First-principles data

orthorhombic YTeCl in Pmmn, no. 59 / HSE06 / HSE06 band gap 1.78 eV